DFT results

Q: What does r²SCAN give for 39.2SnO₂·34.2ZrO₂·14.6Ga₂O₃·12In₂O₃ glass (remark: a learned potential made the glass)?
A: The total dielectric constant (electronic + ionic) is 16.7.

Q: What does r²SCAN give for a-SiSrOxNy (Si:Sr = 84:16, O:N = 22:78) (remark: a learned potential made the glass)?
A: The total dielectric constant (electronic + ionic) is 8.53.